Task: estimate the HSE12 result for the (11-20) surface of HgSnBi2 (space group R-3m) (8.8 Å film).
Answer: computed band gap 0.00 eV